When an In atom (bonded to 5 O; to 4 O without the defect; 2.94 Å from the defect) at interstitial H (charge -1; as a hydroxyl; nearest metals In at 2.7 Å, In at 2.7 Å, In at 2.9 Å, In at 3.3 Å and In at 3.3 Å) in amorphous In-Zn oxide (In:Zn = 5:1) is calculated with LAK on r2SCAN geometries (remark: such values missed their lab check, which had only other elements; a learned potential made the glass; metals trap two of the electrons, and in HSE06 such forms are almost never as stable as charge +1; includes a lasting rearrangement of the glass), the C_Q(¹¹⁵In) is -232 MHz. When an In atom (bonded to 5 O; 2.90 Å from the defect) at interstitial H (charge -1; as H on metal; nearest metals In at 1.9 Å, In at 2.0 Å, In at 2.9 Å, In at 3.3 Å and In at 3.4 Å) in In₂O₃ in the amorphous phase is calculated with LAK on r2SCAN geometries (remark: such values missed their lab check, which had only other elements; a learned potential made the glass; the structure isn't a minimum in HSE06; usually not the lowest form at this charge), the C_Q(¹¹⁵In) is 263 MHz. We ran LAK on r2SCAN geometries on an In atom (bonded to 4 O; to 5 O without the defect; 2.40 Å from the defect) at an O vacancy holding one H (charge +1; as H on metal; the missing O was bonded to 1 In and 3 Zn; nearest metals Zn at 2.1 Å, Zn at 2.2 Å, Zn at 2.4 Å, In at 2.4 Å and Zn at 3.1 Å) in amorphous indium-zinc oxide (1:5 In:Zn) (remark: such values missed their lab check, which had only other elements; a learned potential made the glass) and found that its C_Q(¹¹⁵In) is -146 MHz. We ran r2SCAN with semicore states on an In atom (bonded to 6 O at 2.15 to 2.28 Å) in amorphous indium gallium zinc oxide with an atomic ratio of In:Ga:Zn = 3:1:1 (defect-free, quenched sample 5) (remark: such values missed their lab check, which had only other elements; a learned potential made the glass) and found that its C_Q(¹¹⁵In) is -142 MHz. When an In atom (neighbours O at 2.09, 2.13, 2.18 and 2.24 Å; H at 1.79 Å; nearest metal Ga at 2.99 Å; 1.79 Å from the defect) at an O vacancy holding two H (charge 0; as two H on metals; the missing O was bonded to 2 In, 1 Ga and 1 Zn; nearest metals In at 2.0 Å, Ga at 2.3 Å, Zn at 2.6 Å, In at 2.6 Å and Zn at 3.5 Å) in underdense amorphous InGaZnO₄ of density 4.75 g/cm³ is calculated with DFT-r2SCAN (remark: such values missed their lab check, which had only other elements; a learned potential made the glass; includes a lasting rearrangement of the glass), the C_Q(¹¹⁵In) is -92 MHz and the electric field gradient asymmetry parameter is 0.87. We ran r2SCAN with semicore states on an In atom (bonded to 6 O at 2.12 to 2.26 Å) in amorphous indium gallium zinc oxide with an atomic ratio of In:Ga:Zn = 5:1:6 (defect-free, quenched sample 7) (remark: such values missed their lab check, which had only other elements; a learned potential made the glass) and found that its C_Q(¹¹⁵In) is -127 MHz. We ran DFT-r2SCAN on an In atom (bonded to 5 O; 3.06 Å from the defect) at an O vacancy (charge +2; the missing O was bonded to 4 In; nearest metals In at 2.3 Å, In at 2.5 Å, In at 2.5 Å, In at 3.1 Å and In at 3.6 Å) in amorphous indium gallium zinc oxide with an atomic ratio of In:Ga:Zn = 10:1:1 (remark: such values missed their lab check, which had only other elements; a learned potential made the glass) and found that its C_Q(¹¹⁵In) is -333 MHz and its electric field gradient asymmetry parameter is 0.29. When an In atom (bonded to 6 O at 2.16 to 2.27 Å) in amorphous indium-zinc oxide (1:2 In:Zn) (defect-free, quenched sample 3) is calculated with LAK on r2SCAN geometries (remark: such values missed their lab check, which had only other elements; a learned potential made the glass), the C_Q(¹¹⁵In) is 100 MHz. We ran HSE06 on r2SCAN geometries on an In atom (neighbours O at 2.09, 2.11, 2.13 and 2.14 Å; nearest metal Zn at 3.11 Å; 2.34 Å from the defect) at an O vacancy (charge +2; the missing O was bonded to 1 In, 1 Ga and 1 Zn; nearest metals In at 2.3 Å, Zn at 2.7 Å, Zn at 2.7 Å, Ga at 3.2 Å and Ga at 3.4 Å) in amorphous In-Ga-Zn oxide (In:Ga:Zn = 4:2:3) (remark: such values missed their lab check, which had only other elements; a learned potential made the glass; includes a lasting rearrangement of the glass; the sign means little, as η is near 1) and found that its C_Q(¹¹⁵In) is 222 MHz and its electric field gradient asymmetry parameter is 0.90. When an In atom (with a share of the trapped electrons; neighbours O at 2.09, 2.13, 2.16 and 2.33 Å; nearest metal In at 3.02 Å; 4.16 Å from the defect) at interstitial H (charge -1; as a hydroxyl; nearest metals Ga at 2.3 Å, In at 2.6 Å, In at 2.7 Å, Ga at 2.7 Å and Ga at 2.7 Å) in amorphous indium-gallium oxide (1:1 In:Ga) is calculated with DFT-r2SCAN (remark: such values missed their lab check, which had only other elements; a learned potential made the glass; metals trap two of the electrons, and in HSE06 such forms are almost never as stable as charge +1; includes a lasting rearrangement of the glass; the sign means little, as η is near 1), the C_Q(¹¹⁵In) is 198 MHz and the electric field gradient asymmetry parameter is 0.95. When an In atom (bonded to 7 O at 2.14 to 2.40 Å) in amorphous indium-gallium oxide (3:1 In:Ga) (defect-free, quenched sample 5) is calculated with r2SCAN with semicore states (remark: such values missed their lab check, which had only other elements; a learned potential made the glass), the C_Q(¹¹⁵In) is -209 MHz. When an In atom (bonded to 5 O at 2.04 to 2.22 Å) in amorphous indium-zinc oxide (2:1 In:Zn) (defect-free, quenched sample 6) is calculated with r2SCAN with semicore states (remark: such values missed their lab check, which had only other elements; a learned potential made the glass; the sign means little, as η is near 1), the C_Q(¹¹⁵In) is -119 MHz. We ran HSE06 on r2SCAN geometries on an In atom (bonded to 6 O; 3.43 Å from the defect) at interstitial H (charge -1; as a hydroxyl; nearest metals In at 2.6 Å, In at 2.6 Å, In at 2.8 Å, In at 2.9 Å and In at 3.3 Å) in amorphous indium-gallium oxide (2:1 In:Ga) (remark: such values missed their lab check, which had only other elements; a learned potential made the glass; metals trap two of the electrons, and in HSE06 such forms are almost never as stable as charge +1) and found that its C_Q(¹¹⁵In) is 294 MHz. We ran r2SCAN with semicore states on an In atom (bonded to 6 O at 2.12 to 2.25 Å) in amorphous In-Ga oxide (In:Ga = 1:5) (defect-free, quenched sample 6) (remark: such values missed their lab check, which had only other elements; a learned potential made the glass) and found that its C_Q(¹¹⁵In) is -122 MHz. When an In atom (bonded to 6 O at 2.06 to 2.56 Å) in amorphous indium gallium zinc oxide with an atomic ratio of In:Ga:Zn = 2:1:2 (defect-free, quenched sample 7) is calculated with r2SCAN with semicore states (remark: such values missed their lab check, which had only other elements; a learned potential made the glass), the C_Q(¹¹⁵In) is 252 MHz. We ran DFT-r2SCAN on an In atom (bonded to 6 O; 3.37 Å from the defect) at interstitial H (charge +1; as a hydroxyl; nearest metals Ga at 2.4 Å, Ga at 2.5 Å, Zn at 2.8 Å, In at 3.4 Å and Zn at 3.5 Å) in amorphous indium gallium zinc oxide with an atomic ratio of In:Ga:Zn = 1:3:6 (remark: such values missed their lab check, which had only other elements; a learned potential made the glass) and found that its C_Q(¹¹⁵In) is 105 MHz and its electric field gradient asymmetry parameter is 0.65. When an In atom (bonded to 6 O; 3.62 Å from the defect) at an O vacancy (charge +2; the missing O was bonded to 1 In and 2 Ga; nearest metals In at 2.4 Å, Ga at 2.5 Å, Ga at 2.6 Å, Ga at 2.8 Å and Ga at 3.2 Å) in amorphous indium-gallium oxide (1:2 In:Ga) is calculated with LAK on r2SCAN geometries (remark: such values missed their lab check, which had only other elements; a learned potential made the glass; includes a lasting rearrangement of the glass), the C_Q(¹¹⁵In) is 226 MHz. We ran LAK on r2SCAN geometries on an In atom (bonded to 6 O at 2.16 to 2.29 Å) in amorphous indium gallium zinc oxide with an atomic ratio of In:Ga:Zn = 2:3:1 (defect-free, quenched sample 5) (remark: such values missed their lab check, which had only other elements; a learned potential made the glass) and found that its C_Q(¹¹⁵In) is 115 MHz. When an In atom (bonded to 6 O at 2.13 to 2.49 Å) in amorphous indium gallium zinc oxide with an atomic ratio of In:Ga:Zn = 5:1:3 (defect-free, quenched sample 5) is calculated with LAK on r2SCAN geometries (remark: such values missed their lab check, which had only other elements; a learned potential made the glass), the C_Q(¹¹⁵In) is 139 MHz. When an In atom (bonded to 6 O; 3.98 Å from the defect) at an O vacancy with one H 2.3 Å away (charge -1; as H on metal; the missing O was bonded to 1 In, 2 Ga and 1 Zn; the metals nearest to the vacant site are Ga at 1.6 Å, In at 1.7 Å, Ga at 2.5 Å, Zn at 2.6 Å and In at 3.7 Å) in amorphous indium gallium zinc oxide with an atomic ratio of In:Ga:Zn = 1:2:1 is calculated with LAK on r2SCAN geometries (remark: such values missed their lab check, which had only other elements; a learned potential made the glass; metals trap two of the electrons, and in HSE06 such forms are almost never as stable as charge +1; the sign means little, as η is near 1), the C_Q(¹¹⁵In) is 283 MHz. When an In atom (bonded to 5 O; 2.48 Å from the defect) at interstitial H (charge -1; as a hydroxyl; nearest metals In at 2.4 Å, In at 2.5 Å, Zn at 2.6 Å, Zn at 2.8 Å and In at 3.0 Å) in amorphous In-Zn oxide (In:Zn = 1:3) is calculated with LAK on r2SCAN geometries (remark: such values missed their lab check, which had only other elements; a learned potential made the glass; it may ionize in a larger cell; metals trap two of the electrons, and in HSE06 such forms are almost never as stable as charge +1), the C_Q(¹¹⁵In) is 147 MHz. When an In atom (bonded to 5 O at 2.09 to 2.25 Å) in amorphous In-Ga-Zn oxide (In:Ga:Zn = 2:1:3) (defect-free, quenched sample 6) is calculated with LAK on r2SCAN geometries (remark: such values missed their lab check, which had only other elements; a learned potential made the glass), the C_Q(¹¹⁵In) is 119 MHz. We ran LAK on r2SCAN geometries on an In atom (bonded to 6 O; 3.65 Å from the defect) (the lower in coupling of 2 such) at interstitial H (charge -1; as H on metal; nearest metals Ga at 1.6 Å, Ga at 2.9 Å, In at 3.0 Å, Zn at 3.5 Å and Ga at 3.5 Å) in amorphous In-Ga-Zn oxide (In:Ga:Zn = 3:2:1) (remark: such values missed their lab check, which had only other elements; a learned potential made the glass; usually not the lowest form at this charge) and found that its C_Q(¹¹⁵In) is -113 MHz. We ran r2SCAN with semicore states on an In atom (bonded to 6 O at 2.12 to 2.60 Å) in amorphous indium gallium zinc oxide with an atomic ratio of In:Ga:Zn = 4:1:1 (defect-free, quenched sample 5) (remark: such values missed their lab check, which had only other elements; a learned potential made the glass) and found that its C_Q(¹¹⁵In) is -211 MHz.